{"compound": "Dy9S8F11", "space_group": "Imm2", "method": "r2SCAN+rVV10", "density ρ [g cm⁻³]": 7.57, "formation energy with respect to competing phases [meV/atom]": 38}
{"compound": "TiNb2B", "space_group": "Pmmn", "method": "r²SCAN", "density ρ [g cm⁻³]": 7.10, "formation energy with respect to competing phases [meV/atom]": 43, "cohesive energy [eV per atom]": 6.34, "electronic DOS g(E_F) [per eV per atom]": 0.95}
{"compound": "Nb5O8F7", "space_group": "C2/m", "method": "r2SCAN+rVV10", "density ρ [g cm⁻³]": 3.94, "formation energy with respect to competing phases [meV/atom]": 11, "cohesive energy [eV per atom]": 6.27, "electronic DOS g(E_F) [per eV per atom]": 0.29}
{"compound": "Sn2GeO6", "space_group": "P42/mnm", "method": "r²SCAN", "density ρ [g cm⁻³]": 6.74, "formation energy with respect to competing phases [meV/atom]": 28, "cohesive energy [eV per atom]": 4.87}
{"compound": "Zr3GeN", "space_group": "Cmcm", "method": "r²SCAN", "density ρ [g cm⁻³]": 7.09, "formation energy with respect to competing phases [meV/atom]": -38, "cohesive energy [eV per atom]": 6.45, "electronic DOS g(E_F) [per eV per atom]": 0.44}
{"compound": "selenium dioxide (SeO2)", "space_group": "Ama2", "method": "r2SCAN+rVV10", "density ρ [g cm⁻³]": 4.42, "cohesive energy [eV per atom]": 3.55, "measured": "SeO2 (downeyite, P42/mbc): density = 4.161 g/cm³ (X-ray)"}
{"compound": "CuCoSe2S2", "space_group": "P21/c", "method": "r²SCAN", "density ρ [g cm⁻³]": 5.80, "formation energy with respect to competing phases [meV/atom]": 82, "cohesive energy [eV per atom]": 3.52, "electronic DOS g(E_F) [per eV per atom]": 0.27}
{"compound": "Ti6Sn7O26", "space_group": "C2/c", "method": "r²SCAN", "density ρ [g cm⁻³]": 5.76, "formation energy with respect to competing phases [meV/atom]": 20, "cohesive energy [eV per atom]": 5.72}
{"compound": "Li4TaH9", "space_group": "R3", "method": "r²SCAN", "density ρ [g cm⁻³]": 3.02, "formation energy with respect to competing phases [meV/atom]": -29, "cohesive energy [eV per atom]": 2.87}
{"compound": "TiCdAl38Sb40", "space_group": "P-42m", "method": "r2SCAN+rVV10", "density ρ [g cm⁻³]": 4.28, "formation energy with respect to competing phases [meV/atom]": 29, "cohesive energy [eV per atom]": 3.47, "electronic DOS g(E_F) [per eV per atom]": 0.08}
{"compound": "ZrNb2WO4(AsO4)4", "space_group": "P4", "method": "r²SCAN", "density ρ [g cm⁻³]": 5.05, "formation energy with respect to competing phases [meV/atom]": 46, "cohesive energy [eV per atom]": 5.46}
{"compound": "YZr3B8", "space_group": "P6/mmm", "method": "r²SCAN", "density ρ [g cm⁻³]": 5.81, "formation energy with respect to competing phases [meV/atom]": -4, "cohesive energy [eV per atom]": 6.84, "electronic DOS g(E_F) [per eV per atom]": 0.15}
{"compound": "HfNb3Zn", "space_group": "P4mm", "method": "r²SCAN", "density ρ [g cm⁻³]": 9.66, "formation energy with respect to competing phases [meV/atom]": 18, "cohesive energy [eV per atom]": 5.51, "electronic DOS g(E_F) [per eV per atom]": 0.93}
{"compound": "YTiO3", "space_group": "Pca21", "method": "r2SCAN+U", "density ρ [g cm⁻³]": 4.86, "formation energy with respect to competing phases [meV/atom]": 56}
{"compound": "Ni3In2Sb", "space_group": "P6/mmm", "method": "r²SCAN", "density ρ [g cm⁻³]": 8.57, "cohesive energy [eV per atom]": 3.72, "electronic DOS g(E_F) [per eV per atom]": 0.667}
{"compound": "neodymium metaborate (NdB3O6)", "space_group": "C2/c", "method": "r²SCAN", "density ρ [g cm⁻³]": 4.46, "formation energy with respect to competing phases [meV/atom]": -14}
{"compound": "Y5Ni4AuSnSb4", "space_group": "I-4", "method": "r²SCAN", "density ρ [g cm⁻³]": 7.45, "formation energy with respect to competing phases [meV/atom]": 41, "cohesive energy [eV per atom]": 4.68}
{"compound": "Sc2Fe", "space_group": "I4/m", "system": "spin polarisation off", "method": "r²SCAN", "density ρ [g cm⁻³]": 4.27, "cohesive energy [eV per atom]": 4.10, "electronic DOS g(E_F) [per eV per atom]": 0.755}
{"compound": "Ga5Al7O16", "space_group": "P63/mmc", "method": "r²SCAN", "density ρ [g cm⁻³]": 4.39, "cohesive energy [eV per atom]": 5.75}
{"compound": "K4PdAu5", "space_group": "C2/m", "method": "r²SCAN", "density ρ [g cm⁻³]": 7.77, "formation energy with respect to competing phases [meV/atom]": 20, "cohesive energy [eV per atom]": 2.78, "electronic DOS g(E_F) [per eV per atom]": 0.19}
{"compound": "tin monosulfide (SnS)", "space_group": "P4/nmm", "method": "optB86b-vdW", "density ρ [g cm⁻³]": 5.00, "formation energy with respect to competing phases [meV/atom]": 135, "measured": "SnS (Pnma): density = 5.08 g/cm³ (288 to 298 K)"}
{"compound": "ScNbN2", "space_group": "P21/m", "system": "spin polarisation off", "method": "r²SCAN", "density ρ [g cm⁻³]": 6.30, "cohesive energy [eV per atom]": 6.75, "electronic DOS g(E_F) [per eV per atom]": 0.321}
{"compound": "NdNOF4", "space_group": "P21/m", "method": "r2SCANh", "density ρ [g cm⁻³]": 4.40, "formation energy with respect to competing phases [meV/atom]": 29}
{"compound": "Mo9Si7", "space_group": "I-42m", "method": "r²SCAN", "density ρ [g cm⁻³]": 7.85, "formation energy with respect to competing phases [meV/atom]": 66, "cohesive energy [eV per atom]": 5.56, "electronic DOS g(E_F) [per eV per atom]": 0.57}
{"compound": "Bi2SbAsO8", "space_group": "P-1", "method": "r2SCAN+rVV10", "density ρ [g cm⁻³]": 8.56, "formation energy with respect to competing phases [meV/atom]": 65, "cohesive energy [eV per atom]": 4.29}
{"compound": "Ta2Se", "space_group": "C2/m", "method": "r²SCAN", "density ρ [g cm⁻³]": 13.23, "cohesive energy [eV per atom]": 6.62, "electronic DOS g(E_F) [per eV per atom]": 0.377}
{"compound": "KNa5(PO4)2", "space_group": "P21", "method": "r²SCAN", "density ρ [g cm⁻³]": 2.54, "formation energy with respect to competing phases [meV/atom]": 12, "cohesive energy [eV per atom]": 4.60}
{"compound": "Hf4CN3", "space_group": "R-3m", "method": "r²SCAN", "density ρ [g cm⁻³]": 13.48, "formation energy with respect to competing phases [meV/atom]": 23, "cohesive energy [eV per atom]": 7.65, "electronic DOS g(E_F) [per eV per atom]": 0.26}
{"compound": "nickel bromate (Ni(BrO3)2)", "space_group": "Pa-3", "method": "r2SCAN+U", "density ρ [g cm⁻³]": 3.92, "formation energy with respect to competing phases [meV/atom]": 99}
{"compound": "Ba(BrO3)2", "space_group": "Pa-3", "method": "r2SCAN+rVV10", "density ρ [g cm⁻³]": 4.12, "formation energy with respect to competing phases [meV/atom]": 185, "cohesive energy [eV per atom]": 3.19}
{"compound": "Y6Rh5Cu", "space_group": "Cmmm", "method": "r²SCAN", "density ρ [g cm⁻³]": 7.65, "formation energy with respect to competing phases [meV/atom]": 12, "cohesive energy [eV per atom]": 5.42, "electronic DOS g(E_F) [per eV per atom]": 0.53}
{"compound": "Sc4ZnAl3", "space_group": "R-3m", "method": "r²SCAN", "density ρ [g cm⁻³]": 3.56, "formation energy with respect to competing phases [meV/atom]": 0, "cohesive energy [eV per atom]": 4.01, "electronic DOS g(E_F) [per eV per atom]": 0.43}